Task: estimate the HSE06+D3(BJ)//r2SCAN+rVV10 result for 4-atom indium cluster on an unsupported MoS2 monolayer with one out of 16 upper-layer S atoms missing (lowest form found, unreacted with the surface) (remark: the same calculation in r2SCAN+rVV10 missed its lab check; the flat form isn't level).
Answer: average binding energy per atom of the supported cluster, free-atom reference (positive = bound) 2.62 eV